monolayer of NbOI2-type NbOClBr (Cl and Br on alternate bridges, with the metals paired across Cl), paraelectric reference structure, own optimized lattice constants / r2SCAN+rVV10 (remark: not checked against measurements) / total energy with respect to the polar structure: 15.83 meV per 8-atom cell
NbOI2-type monolayer of TaOClI (Cl above, I below), PE phase, fixed FE cell / DFT-r2SCAN (remark: not checked against measurements; it has no polar well) / total energy with respect to the polar structure: -0.02 meV per 8-atom cell
monolayer TaOF2 in the NbOI2 structure, PE phase, fixed FE cell / r2SCAN+rVV10 (remark: not checked against measurements; it has no polar well) / total energy with respect to the polar structure: 0.0 meV per 8-atom cell